r²SCAN+rVV10 gives PtV2Se6 (C2/m) a calculated band-gap energy (incl. SOC) of 0.00 eV. DFT-HSE06 predicts that a random alloy of In6.25Ga0.75Te10 (R32) has a calculated band-gap energy (incl. SOC) of 1.68 eV, a calculated direct gap Eg^dir of 1.77 eV and a calculated bandgap bowing coefficient b of -0.18 eV. DFT-HSE06 gives a random substitutional alloy of Y2.167Sc3.833WO12 (R-3, no. 148) a calculated band-gap energy (incl. SOC) of 4.63 eV, a calculated direct gap Eg^dir of 4.86 eV and a calculated bandgap bowing coefficient b of -0.18 eV. DFT-HSE06 predicts that a random substitutional alloy of CuIn0.25Al0.75Se2 (I-42d, no. 122) has a calculated band-gap energy (incl. SOC) of 1.75 eV and a calculated bandgap bowing coefficient b of 0.69 eV.